Calculated properties

crystal	space group	method	remark	formation enthalpy [eV/atom]
Al4TeSe2S	P3m1	r²SCAN	doubtful: it includes the strain energy of another functional's geometry	-0.74
rhombohedral PbCdS2	R3m	revPBE	-	-0.46